Relaxed structures from a DFT study of these cases:
- bis(ethylcyclopentadienyl)ruthenium adsorbed on a full inhibitor layer of diethyl disulfide (bound by Et2S2 → 2 C2H5S*; 2.8 per nm²) on bare TiN(100)
- the reaction Ru(EtCp)2 → C14H17Ru* + H* (by C-H scission, on the surface's metal atoms; Ru(EtCp)2 = bis(ethylcyclopentadienyl)ruthenium) at a full inhibitor layer of diethyl disulfide (bound by Et2S2 → 2 C2H5S*; 2.8 per nm²) on bare TiN(100)
- the reaction [C2H5S]* + Ru(EtCp)2 → EtCp* + [C2H5S]Ru(EtCp) (Ru(EtCp)2 = bis(ethylcyclopentadienyl)ruthenium) at a full inhibitor layer of diethyl disulfide (bound by Et2S2 → 2 C2H5S*; 2.8 per nm²) on bare TiN(100)
- bis(ethylcyclopentadienyl)ruthenium adsorbed on a full inhibitor layer of diethyl disulfide (bound by Et2S2 → 2 C2H5S*; 2.8 per nm²), less one molecule per cell, on bare TiN(100)
- the reaction Ru(EtCp)2 → C14H17Ru* + H* (by C-H scission, on the surface's metal atoms; Ru(EtCp)2 = bis(ethylcyclopentadienyl)ruthenium) at a full inhibitor layer of diethyl disulfide (bound by Et2S2 → 2 C2H5S*; 2.8 per nm²), less one molecule per cell, on bare TiN(100)
- the reaction [C2H5S]* + Ru(EtCp)2 → EtCp* + [C2H5S]Ru(EtCp) (Ru(EtCp)2 = bis(ethylcyclopentadienyl)ruthenium) at a full inhibitor layer of diethyl disulfide (bound by Et2S2 → 2 C2H5S*; 2.8 per nm²), less one molecule per cell, on bare TiN(100)

They can include metastable forms and reference structures, such as a clean host or a free molecule. Learned potentials proposed many of the starting structures, and made any amorphous part.

A slab (C30H58N80RuS8Ti80), relaxed in r2SCAN+rVV10 with the first 80 atoms held:
257
Lattice="13.3585 0 0 0 13.3585 0 0 0 30" pbc="T T F"
N 0 0 6
N 6.679 0 6
Ti 4.676 0.668 6
Ti 11.355 0.668 6
N 2.672 1.336 6
N 9.351 1.336 6
Ti 0.668 2.004 6
Ti 7.347 2.004 6
N 5.343 2.672 6
N 12.023 2.672 6
Ti 3.34 3.34 6
Ti 10.019 3.34 6
N 1.336 4.008 6
N 8.015 4.008 6
Ti 6.011 4.676 6
Ti 12.691 4.676 6
N 4.008 5.343 6
N 10.687 5.343 6
Ti 2.004 6.011 6
Ti 8.683 6.011 6
N 0 6.679 6
N 6.679 6.679 6
Ti 4.676 7.347 6
Ti 11.355 7.347 6
N 2.672 8.015 6
N 9.351 8.015 6
Ti 0.668 8.683 6
Ti 7.347 8.683 6
N 5.343 9.351 6
N 12.023 9.351 6
Ti 3.34 10.019 6
Ti 10.019 10.019 6
N 1.336 10.687 6
N 8.015 10.687 6
Ti 6.011 11.355 6
Ti 12.691 11.355 6
N 4.008 12.023 6
N 10.687 12.023 6
Ti 2.004 12.691 6
Ti 8.683 12.691 6
Ti 0 0 8.112
Ti 6.679 0 8.112
N 4.676 0.668 8.112
N 11.355 0.668 8.112
Ti 2.672 1.336 8.112
Ti 9.351 1.336 8.112
N 0.668 2.004 8.112
N 7.347 2.004 8.112
Ti 5.343 2.672 8.112
Ti 12.023 2.672 8.112
N 3.34 3.34 8.112
N 10.019 3.34 8.112
Ti 1.336 4.008 8.112
Ti 8.015 4.008 8.112
N 6.011 4.676 8.112
N 12.691 4.676 8.112
Ti 4.008 5.343 8.112
Ti 10.687 5.343 8.112
N 2.004 6.011 8.112
N 8.683 6.011 8.112
Ti 0 6.679 8.112
Ti 6.679 6.679 8.112
N 4.676 7.347 8.112
N 11.355 7.347 8.112
Ti 2.672 8.015 8.112
Ti 9.351 8.015 8.112
N 0.668 8.683 8.112
N 7.347 8.683 8.112
Ti 5.343 9.351 8.112
Ti 12.023 9.351 8.112
N 3.34 10.019 8.112
N 10.019 10.019 8.112
Ti 1.336 10.687 8.112
Ti 8.015 10.687 8.112
N 6.011 11.355 8.112
N 12.691 11.355 8.112
Ti 4.008 12.023 8.112
Ti 10.687 12.023 8.112
N 2.004 12.691 8.112
N 8.683 12.691 8.112
Ti 4.651 0.67 10.215
Ti 11.323 0.663 10.209
Ti 0.694 1.999 10.196
Ti 7.374 1.97 10.222
N 5.352 2.684 10.245
N 12.028 2.669 10.223
Ti 9.992 3.302 10.204
Ti 3.325 3.374 10.23
Ti 6.051 4.714 10.23
Ti 12.73 4.67 10.228
N 10.693 5.333 10.248
Ti 2.026 6.017 10.239
Ti 8.67 6.014 10.243
N 13.353 6.68 10.248
Ti 4.674 7.336 10.226
Ti 11.31 7.373 10.228
Ti 7.382 8.618 10.232
Ti 0.655 8.687 10.228
N 5.351 9.349 10.239
Ti 3.319 10.034 10.23
Ti 10.022 10.018 10.214
N 8.011 10.686 10.24
Ti 12.684 11.332 10.249
Ti 5.998 11.383 10.195
Ti 8.69 12.733 10.225
N 0 13.346 10.243
N 6.667 0.003 10.255
N 2.672 1.345 10.26
N 9.351 1.331 10.281
N 1.345 4.011 10.269
N 8.02 3.995 10.257
N 4.025 5.349 10.255
N 6.681 6.679 10.301
N 2.668 8.025 10.271
N 9.349 8.01 10.289
N 12.012 9.348 10.259
N 1.331 10.687 10.283
N 4.008 12.03 10.267
N 10.683 12.022 10.261
Ti 2.024 12.683 10.261
N 0.618 1.972 12.223
Ti 5.333 2.685 12.214
Ti 12.038 2.668 12.196
Ti 10.715 5.33 12.22
Ti 0.01 6.651 12.238
Ti 5.34 9.354 12.208
Ti 8.012 10.686 12.204
N 6.031 11.307 12.23
Ti 0.025 13.32 12.231
N 4.634 0.74 12.273
N 11.389 0.698 12.251
N 7.315 1.952 12.303
N 10.081 3.32 12.273
N 3.4 3.383 12.296
N 6.076 4.636 12.301
N 8.722 5.948 12.305
N 11.35 7.283 12.313
N 4.669 7.411 12.293
N 0.596 8.657 12.27
N 7.339 8.72 12.332
N 3.403 10.06 12.286
N 9.969 10.067 12.257
N 8.624 12.688 12.317
Ti 2.647 1.378 12.37
Ti 8.046 3.934 12.36
Ti 1.366 3.983 12.378
N 12.699 4.659 12.403
Ti 4.004 5.396 12.368
N 2.006 6.019 12.396
Ti 2.629 8.051 12.391
Ti 11.981 9.365 12.363
Ti 1.356 10.654 12.384
N 12.682 11.354 12.402
Ti 4.028 12.072 12.359
Ti 10.682 12.078 12.363
N 2.009 12.699 12.445
Ti 6.657 13.341 12.366
Ti 6.675 6.628 12.644
Ti 9.354 1.319 12.688
Ti 9.363 8.016 12.668
S 5.622 12.527 14.541
H 13.232 1.621 14.57
S 2.058 2.633 14.559
S 8.447 2.813 14.61
S 4.891 5.997 14.598
S 8.114 7.068 14.637
S 1.861 9.115 14.559
S 10.738 9.116 14.555
S 10.422 13.323 14.58
H 5.873 3.819 14.798
H 10.712 3.584 14.886
H 7.399 9.33 15.049
H 3.887 10.319 15.084
H 4.409 1.147 15.21
H 12.197 7.3 15.161
H 8.61 11.856 15.182
C 0.641 1.797 15.338
H 1.48 13.155 15.285
C 9.818 3.604 15.523
C 5.303 4.457 15.482
C 7.354 8.403 15.629
H 3.954 8.618 15.585
C 3.328 9.515 15.572
C 5.221 0.562 15.653
H 6.107 1.2 15.708
H 4.353 3.961 15.698
H 9.536 4.651 15.668
C 11.455 7.896 15.703
H 6.303 8.126 15.743
C 9.169 12.632 15.712
H 8.465 0.078 15.943
C 1.024 0.485 16.003
H 10.648 7.223 16.006
H 0.213 2.495 16.06
H 0.914 6.942 16.085
H 0.137 0.001 16.423
H 7.068 5.166 16.508
H 12.875 9.27 16.576
H 10.397 1.882 16.689
C 6.11 4.699 16.745
C 0.997 6.029 16.657
H 10.54 11.299 16.708
H 1.744 0.652 16.807
C 10.089 2.916 16.85
H 3.208 5.779 16.784
C 12.078 8.596 16.899
H 9.056 8.898 16.871
C 4.834 0.052 17.032
C 2.224 5.413 17.04
C 8.02 8.577 16.982
C 2.931 9.903 16.986
H 2.26 10.765 16.984
C 9.821 12.078 16.966
H 3.943 12.782 16.98
H 12.23 5.442 17.078
H 6.308 3.748 17.249
C 13.287 5.24 17.186
H 3.195 2.591 17.435
H 10.889 3.431 17.388
H 5.572 5.349 17.439
H 11.329 9.181 17.437
H 9.196 2.92 17.478
H 2.419 9.072 17.477
H 5.64 12.815 17.466
H 10.347 12.862 17.515
H 8 7.646 17.552
H 12.509 7.866 17.588
H 7.489 9.341 17.557
H 3.817 10.16 17.574
H 9.065 11.645 17.627
H 4.626 0.887 17.706
C 1.934 4.234 17.799
C 0.506 4.135 17.892
C 2.942 3.242 18.283
H 13.319 3.354 18.403
H 3.863 3.771 18.543
Ru 1.134 5.979 18.838
H 1.603 1.791 19.193
H 0.872 8.87 19.186
C 2.475 2.393 19.457
C 1.016 7.957 19.744
H 3.26 1.707 19.781
H 3.245 7.739 19.808
C 2.27 7.358 20.075
H 11.85 4.371 20.158
H 12.278 7.32 20.191
H 2.201 3.026 20.303
C 13.338 7.133 20.281
C 2.002 6.165 20.816
C 0.582 6.017 20.948
C 11.831 4.637 21.217
H 2.742 5.486 21.215
H 11.173 5.5 21.331
H 0.489 4.035 21.688
C 13.237 4.942 21.717
H 11.39 3.81 21.775
H 13.189 5.241 22.772

A slab (C30H58N80RuS8Ti80), relaxed in r2SCAN+rVV10 with the first 80 atoms held:
257
Lattice="13.3585 0 0 0 13.3585 0 0 0 30" pbc="T T F"
N 0 0 6
N 6.679 0 6
Ti 4.676 0.668 6
Ti 11.355 0.668 6
N 2.672 1.336 6
N 9.351 1.336 6
Ti 0.668 2.004 6
Ti 7.347 2.004 6
N 5.343 2.672 6
N 12.023 2.672 6
Ti 3.34 3.34 6
Ti 10.019 3.34 6
N 1.336 4.008 6
N 8.015 4.008 6
Ti 6.011 4.676 6
Ti 12.691 4.676 6
N 4.008 5.343 6
N 10.687 5.343 6
Ti 2.004 6.011 6
Ti 8.683 6.011 6
N 0 6.679 6
N 6.679 6.679 6
Ti 4.676 7.347 6
Ti 11.355 7.347 6
N 2.672 8.015 6
N 9.351 8.015 6
Ti 0.668 8.683 6
Ti 7.347 8.683 6
N 5.343 9.351 6
N 12.023 9.351 6
Ti 3.34 10.019 6
Ti 10.019 10.019 6
N 1.336 10.687 6
N 8.015 10.687 6
Ti 6.011 11.355 6
Ti 12.691 11.355 6
N 4.008 12.023 6
N 10.687 12.023 6
Ti 2.004 12.691 6
Ti 8.683 12.691 6
Ti 0 0 8.112
Ti 6.679 0 8.112
N 4.676 0.668 8.112
N 11.355 0.668 8.112
Ti 2.672 1.336 8.112
Ti 9.351 1.336 8.112
N 0.668 2.004 8.112
N 7.347 2.004 8.112
Ti 5.343 2.672 8.112
Ti 12.023 2.672 8.112
N 3.34 3.34 8.112
N 10.019 3.34 8.112
Ti 1.336 4.008 8.112
Ti 8.015 4.008 8.112
N 6.011 4.676 8.112
N 12.691 4.676 8.112
Ti 4.008 5.343 8.112
Ti 10.687 5.343 8.112
N 2.004 6.011 8.112
N 8.683 6.011 8.112
Ti 0 6.679 8.112
Ti 6.679 6.679 8.112
N 4.676 7.347 8.112
N 11.355 7.347 8.112
Ti 2.672 8.015 8.112
Ti 9.351 8.015 8.112
N 0.668 8.683 8.112
N 7.347 8.683 8.112
Ti 5.343 9.351 8.112
Ti 12.023 9.351 8.112
N 3.34 10.019 8.112
N 10.019 10.019 8.112
Ti 1.336 10.687 8.112
Ti 8.015 10.687 8.112
N 6.011 11.355 8.112
N 12.691 11.355 8.112
Ti 4.008 12.023 8.112
Ti 10.687 12.023 8.112
N 2.004 12.691 8.112
N 8.683 12.691 8.112
Ti 11.321 0.649 10.203
Ti 4.641 0.676 10.222
Ti 0.695 2.013 10.203
Ti 7.371 1.975 10.23
N 5.343 2.683 10.25
N 12.025 2.675 10.224
Ti 9.983 3.301 10.206
Ti 3.319 3.396 10.234
Ti 6.031 4.7 10.229
Ti 12.748 4.718 10.204
N 10.691 5.332 10.239
Ti 8.678 6.024 10.226
N -0.001 6.671 10.236
Ti 4.664 7.323 10.235
Ti 7.394 8.642 10.208
N 5.35 9.346 10.238
Ti 3.316 10.041 10.227
Ti 10.027 9.998 10.214
N 8.017 10.691 10.233
Ti 5.997 11.382 10.198
Ti 8.695 12.731 10.228
N 13.357 13.347 10.246
N 6.666 0.004 10.261
N 9.347 1.33 10.281
N 2.667 1.353 10.264
N 1.34 4.018 10.293
N 8.012 3.999 10.256
N 4.018 5.354 10.266
Ti 2.009 6.016 10.25
N 6.682 6.683 10.259
Ti 11.346 7.361 10.257
N 2.671 8.024 10.273
N 9.36 8.005 10.25
Ti 0.647 8.626 10.272
N 12.022 9.342 10.272
N 1.327 10.67 10.296
Ti 12.692 11.322 10.269
N 4.008 12.032 10.263
N 10.687 12.014 10.264
Ti 2.021 12.685 10.262
N 11.386 0.696 12.249
N 0.605 1.991 12.238
Ti 5.328 2.69 12.224
Ti 12.019 2.653 12.181
Ti 10.676 5.363 12.205
Ti 5.344 9.355 12.203
N 9.99 10.034 12.241
Ti 8.029 10.681 12.202
N 6.043 11.303 12.227
Ti 0.016 13.315 12.235
N 4.633 0.744 12.273
N 7.311 1.959 12.32
N 10.067 3.317 12.257
N 3.382 3.385 12.295
N 12.641 4.642 12.283
N 6.047 4.669 12.349
N 8.731 5.976 12.303
N 2.056 6.058 12.32
N 11.32 7.297 12.326
N 0.597 8.611 12.291
N 7.37 8.729 12.286
Ti 11.971 9.305 12.343
N 3.413 10.059 12.267
N 8.624 12.684 12.32
Ti 2.625 1.361 12.372
Ti 8.024 3.933 12.361
Ti 6.734 6.669 12.367
N 4.691 7.391 12.352
Ti 2.64 8.049 12.384
Ti 1.37 10.676 12.397
N 12.686 11.343 12.411
Ti 4.033 12.068 12.372
Ti 10.685 12.074 12.376
Ti 6.652 13.337 12.357
Ti 4.061 5.395 12.523
N 2.006 12.694 12.451
Ti 1.364 4.001 12.566
Ti 9.358 1.337 12.689
Ti 0.055 6.489 12.795
Ti 9.299 8.022 12.788
H 0.775 5.074 13.872
S 1.925 9.17 14.546
S 5.47 12.451 14.519
H 13.089 1.879 14.635
S 2.047 2.562 14.591
S 8.495 2.907 14.616
H 10.643 3.978 14.595
S 7.788 7.05 14.61
S 10.411 13.318 14.58
S 10.316 9.242 14.669
H 5.617 3.614 14.751
C 12.859 6.718 14.831
H 6.054 8.687 14.85
H 4.164 9.993 14.799
S 4.2 5.568 14.884
H 11.85 6.292 14.934
H 12.726 7.808 14.856
H 4.618 1.281 15.031
H 1.063 13.137 15.116
H 8.152 12.854 15.263
C 0.55 1.873 15.368
C 9.86 3.865 15.36
C 6.948 8.452 15.436
H 7.621 9.312 15.386
C 3.425 9.577 15.492
C 4.857 0.399 15.629
C 5.056 4.1 15.561
H 9.458 4.86 15.572
H 9.253 11.515 15.594
C 9.133 12.598 15.668
H 1.438 6.542 15.767
C 0.752 0.469 15.909
H 4.285 3.406 15.902
H 3.81 8.626 15.874
C 0.399 6.277 15.983
H 3.916 0.046 16.057
H 0.384 5.185 16.072
H 0.268 2.565 16.165
H 2.671 11.457 16.245
H 13.182 0.09 16.342
H 6.778 1.141 16.288
H 6.803 5.123 16.312
H 9.664 7.62 16.318
C 10.37 8.454 16.321
H 10.834 2.236 16.4
H 11.366 8.046 16.472
C 10.449 3.236 16.608
C 3.176 10.564 16.619
H 1.529 0.456 16.676
C 5.867 0.717 16.715
C 6.018 4.462 16.678
H 5.829 7.326 16.902
C 6.553 8.14 16.868
H 11.271 3.856 16.974
H 6.49 3.557 17.067
H 0.73 8.987 17.079
H 4.128 10.875 17.06
C 9.277 13.066 17.104
H 9.08 0.776 17.192
H 2.413 4.09 17.29
C 0.004 6.888 17.294
H 6.101 9.024 17.326
H 9.039 9.871 17.3
H 6.136 13.176 17.272
H 5.452 1.442 17.417
H 9.701 3.161 17.4
C 10.045 9.462 17.409
H 2.562 10.123 17.406
H 10.753 10.293 17.394
H 5.498 4.96 17.499
H 3.649 6.431 17.525
H 7.421 7.853 17.465
H 10.283 12.871 17.483
C 0.244 8.246 17.694
H 8.567 12.536 17.743
H 3.189 1.91 18.189
C 2.366 3.913 18.37
H 12.324 5.229 18.387
C 12.648 6.26 18.367
H 10.117 8.98 18.388
C 3.284 6.352 18.54
H 4.389 3.15 18.581
H 1.35 3.568 18.589
C 3.364 2.823 18.764
C 13.062 8.441 19.001
C 2.613 5.207 19.08
Ru 1.248 6.883 19.059
C 12.474 7.21 19.421
H 3.759 8.352 19.433
C 3.324 7.37 19.542
H 13.088 9.358 19.57
H 3.278 2.578 19.825
C 2.254 5.527 20.432
H 11.982 7.029 20.365
C 2.689 6.858 20.714
H 1.737 4.871 21.117
H 2.56 7.384 21.648

A slab (C21H44N80S7Ti80), relaxed in r2SCAN+rVV10 with the first 80 atoms held:
232
Lattice="13.3585 0 0 0 13.3585 0 0 0 30" pbc="T T F"
N 0 0 6
N 6.679 0 6
Ti 4.676 0.668 6
Ti 11.355 0.668 6
N 2.672 1.336 6
N 9.351 1.336 6
Ti 0.668 2.004 6
Ti 7.347 2.004 6
N 5.343 2.672 6
N 12.023 2.672 6
Ti 3.34 3.34 6
Ti 10.019 3.34 6
N 1.336 4.008 6
N 8.015 4.008 6
Ti 6.011 4.676 6
Ti 12.691 4.676 6
N 4.008 5.343 6
N 10.687 5.343 6
Ti 2.004 6.011 6
Ti 8.683 6.011 6
N 0 6.679 6
N 6.679 6.679 6
Ti 4.676 7.347 6
Ti 11.355 7.347 6
N 2.672 8.015 6
N 9.351 8.015 6
Ti 0.668 8.683 6
Ti 7.347 8.683 6
N 5.343 9.351 6
N 12.023 9.351 6
Ti 3.34 10.019 6
Ti 10.019 10.019 6
N 1.336 10.687 6
N 8.015 10.687 6
Ti 6.011 11.355 6
Ti 12.691 11.355 6
N 4.008 12.023 6
N 10.687 12.023 6
Ti 2.004 12.691 6
Ti 8.683 12.691 6
Ti 0 0 8.112
Ti 6.679 0 8.112
N 4.676 0.668 8.112
N 11.355 0.668 8.112
Ti 2.672 1.336 8.112
Ti 9.351 1.336 8.112
N 0.668 2.004 8.112
N 7.347 2.004 8.112
Ti 5.343 2.672 8.112
Ti 12.023 2.672 8.112
N 3.34 3.34 8.112
N 10.019 3.34 8.112
Ti 1.336 4.008 8.112
Ti 8.015 4.008 8.112
N 6.011 4.676 8.112
N 12.691 4.676 8.112
Ti 4.008 5.343 8.112
Ti 10.687 5.343 8.112
N 2.004 6.011 8.112
N 8.683 6.011 8.112
Ti 0 6.679 8.112
Ti 6.679 6.679 8.112
N 4.676 7.347 8.112
N 11.355 7.347 8.112
Ti 2.672 8.015 8.112
Ti 9.351 8.015 8.112
N 0.668 8.683 8.112
N 7.347 8.683 8.112
Ti 5.343 9.351 8.112
Ti 12.023 9.351 8.112
N 3.34 10.019 8.112
N 10.019 10.019 8.112
Ti 1.336 10.687 8.112
Ti 8.015 10.687 8.112
N 6.011 11.355 8.112
N 12.691 11.355 8.112
Ti 4.008 12.023 8.112
Ti 10.687 12.023 8.112
N 2.004 12.691 8.112
N 8.683 12.691 8.112
Ti 4.672 0.661 10.196
Ti 11.339 0.674 10.233
N 2.672 1.342 10.231
Ti 0.671 2.009 10.212
Ti 7.372 1.976 10.218
N 5.346 2.683 10.242
N 12.029 2.67 10.25
Ti 10.01 3.296 10.232
Ti 3.326 3.384 10.24
N 1.344 4.017 10.244
Ti 6.048 4.708 10.231
Ti 12.716 4.667 10.202
Ti 2.019 6.024 10.23
Ti 8.67 6.013 10.245
Ti 4.676 7.33 10.224
Ti 11.313 7.367 10.24
Ti 7.384 8.618 10.23
Ti 0.647 8.69 10.232
N 5.351 9.346 10.237
Ti 3.32 10.032 10.223
Ti 10.025 10.014 10.215
N 8.013 10.686 10.238
Ti 5.999 11.376 10.191
Ti 8.694 12.737 10.227
N 0.002 13.352 10.246
N 6.673 13.357 10.248
N 9.356 1.333 10.287
N 8.024 3.994 10.262
N 4.021 5.348 10.251
N 10.686 5.331 10.255
N 6.681 6.676 10.303
N 13.349 6.681 10.254
N 2.666 8.027 10.273
N 9.35 8.008 10.289
N 12.012 9.35 10.265
N 1.328 10.681 10.281
Ti 12.683 11.343 10.26
N 4.008 12.026 10.259
N 10.685 12.029 10.267
Ti 2.014 12.665 10.253
N 4.643 0.73 12.245
Ti 2.662 1.351 12.224
Ti 5.318 2.686 12.216
N 12.701 4.66 12.246
Ti 10.706 5.328 12.237
Ti 5.344 9.35 12.203
Ti 8.014 10.688 12.2
N 6.032 11.305 12.238
N 11.395 0.704 12.28
N 7.308 1.944 12.257
N 0.687 1.992 12.287
Ti 12.064 2.687 12.29
N 10.07 3.324 12.33
Ti 1.36 4.029 12.344
N 6.058 4.634 12.311
N 8.713 5.948 12.307
N 2.014 6.041 12.34
Ti 0.002 6.643 12.272
N 11.342 7.285 12.335
N 4.671 7.409 12.287
N 0.594 8.652 12.276
N 7.341 8.72 12.329
N 3.406 10.056 12.277
N 9.967 10.066 12.25
N 8.616 12.685 12.309
Ti 0.042 13.325 12.257
N 3.351 3.349 12.398
Ti 8.036 3.935 12.368
Ti 4.007 5.381 12.362
Ti 2.628 8.049 12.378
Ti 11.975 9.36 12.374
Ti 1.355 10.65 12.396
N 12.684 11.357 12.409
Ti 4.032 12.055 12.351
Ti 10.684 12.086 12.371
N 2.02 12.694 12.425
Ti 6.643 13.338 12.352
Ti 6.664 6.632 12.623
Ti 9.338 1.322 12.697
Ti 9.355 8.017 12.68
H 13.032 0.576 14.43
H 2.128 1.691 14.531
S 5.515 12.574 14.54
S 8.15 2.701 14.581
S 4.78 6.042 14.607
S 8.07 7.067 14.645
S 1.832 9.222 14.556
S 10.69 9.181 14.568
S 10.32 13.3 14.593
C 1.237 4.351 14.79
H 4.48 1.366 14.853
H 2.305 4.507 14.881
C 0.256 5.386 14.916
H 4.156 9.741 14.934
C 0.579 3.108 14.958
H 5.895 3.96 15.024
H 0.5 6.443 14.983
H 7.312 9.322 15.007
C 12.548 3.365 15.064
C 12.372 4.778 15.096
H 8.554 11.747 15.112
C 0.409 0.572 15.248
C 1.281 1.815 15.232
H 11.432 5.299 15.232
H 12.108 7.384 15.23
H 0.997 13.011 15.208
H 11.799 2.615 15.294
H 10.101 3.842 15.329
C 5.006 0.667 15.517
C 5.193 4.571 15.6
C 7.283 8.407 15.608
C 3.255 9.778 15.555
H 4.277 3.99 15.74
H 6.237 8.112 15.724
C 9.037 12.562 15.658
H 5.92 1.17 15.844
C 9.183 3.536 15.823
C 11.399 8.008 15.767
H 3.102 10.829 15.811
H 8.278 13.326 15.839
H 13.139 0.535 16.139
H 8.648 4.446 16.103
H 10.587 7.365 16.117
H 1.78 1.903 16.204
H 3.205 13.178 16.372
H 3.569 7.88 16.536
H 12.855 9.397 16.555
C 4.136 0.285 16.701
H 10.03 1.772 16.74
H 10.428 11.318 16.737
H 6.694 5.557 16.798
C 3.422 8.928 16.803
H 8.966 8.977 16.845
C 5.798 4.951 16.942
C 12.081 8.72 16.922
C 9.475 2.666 17.031
C 7.939 8.628 16.959
C 9.656 12.059 16.951
H 3.886 1.167 17.296
H 4.654 12.932 17.347
H 2.542 9 17.444
H 4.293 9.264 17.375
H 8.551 2.349 17.52
H 6.079 4.053 17.5
H 5.092 5.524 17.544
H 7.945 7.71 17.549
H 11.365 9.296 17.511
H 7.385 9.388 17.516
H 10.112 12.877 17.511
H 12.555 7.988 17.581
H 8.896 11.592 17.583
H 10.077 3.218 17.758
